First-principles data

hybrid DFT (HSE06) run on ordered Hg0.25Zn0.75Te (Pmn21), (0 1 0) surface plane, Zn2Te2-terminated, with Te beneath, from the bulk band edges finished: electron affinity (EA) = 3.89 eV
r2SCAN+rVV10 run on BaSn2S5 (Pccn), (011) surface, ending in S over S and S, from the bulk band edges finished: electron affinity (EA) = 4.31 eV
r2SCAN+U run on FeSbO2F2 (C2/c), (1 1 -1) surface plane, F-terminated, with Sb beneath, from the bulk band edges finished: electron affinity (EA) = 4.71 eV
hybrid DFT (HSE06) run on cristobalite silica (P41212), (0 0 1) surface plane, O-terminated, with Si beneath, from the bulk band edges finished: electron affinity (EA) = 3.60 eV; vs measured: SiO2 (amorphous): electron affinity 0.9 eV (300 K, approximate)
hybrid DFT (HSE06) run on ZnHf(SO4)3 (R3c), (11-20) surface plane, terminated by 4 O, with S and S beneath, from the bulk band edges finished: electron affinity (EA) = 4.14 eV
r2SCAN+U+rVV10 run on Rb2WBr6 (C2/m), (0 0 1) surface plane, RbBr3-terminated, with W beneath, from the bulk band edges finished: electron affinity (EA) = 4.57 eV
r2SCAN+U run on Ba2W3O10 (C2/m), (0 0 1) surface plane, terminated by a half-occupied layer of O, with WO2 beneath, from the bulk band edges finished: electron affinity (EA) = 3.74 eV
hybrid DFT (HSE06) run on Zr(C2O4)(OH)2 (C2/c), (10-1) surface, ending in O over H, from the bulk band edges finished: electron affinity (EA) = 3.10 eV